Task: estimate the PBEsol ΔSCF on r2SCAN+rVV10 geometries result for a C atom (in a molecule with no bond to the surface; bonded to 2 H, C and Si) of intact adsorbed Si(nPr)Cl3 on amorphous SiO2 with a surface OH density of 4.1 nm⁻² (coverage 0.69 per nm²) (remark: its lab check passed, but had no case like this; one small patch, and a learned potential made the glass; the surface is metastable, as it has a lower form).
Answer: core-level C 1s binding energy (from the vacuum level of the adsorbate-free surface, calibrated to one measured line) 289.87 eV